According to r2SCAN+rVV10 shifted to the HSE06 gap, K$_{3}$NaTe$_{4}$ in Immm, #71 has a refractive index at long wavelengths of 2.17, an electronic permittivity of 4.69, a refractive index at 589 nm of 2.38, a birefringence at long wavelengths of 0.760, a birefringence at 589 nm of 1.121 and an onset of direct absorption at 1 per μm of 2.84 eV.
At the DFT-r2SCAN level, MgPd4Ga3 in R3 shows a states at the Fermi level per eV per atom of its element (Pd 4d) of 0.24, a states at the Fermi level per eV per atom of its element (Ga 4s) of 0.12 and a states at the Fermi level per eV per atom of its element (Ga 4p) of 0.47.